crystal & system & theory & remark & log D (base 10, D in cm²/s) at 100 °C with E$_F$ pinned at the CBM and trapping in the -1 charge state & log D (base 10, D in cm²/s) at 200 °C with E$_F$ pinned at the CBM and trapping in the -1 charge state & log D (base 10, D in cm²/s) at 300 °C with E$_F$ pinned at the CBM and trapping in the -1 charge state & log D (base 10, D in cm²/s) at 400 °C with E$_F$ pinned at the CBM and trapping in the -1 charge state \\
\hline
H at an interstitial site in low-density amorphous InGaZnO$_4$, ρ = 4.75 g cm⁻³ & 168-atom cell, configuration 6 & DD-PBE0 + transition-state theory with r2SCAN prefactors & a learned potential made the glass; the activation energy is too high, to judge by measurements & -32.3 & -25.8 & -21.5 & -18.5 \\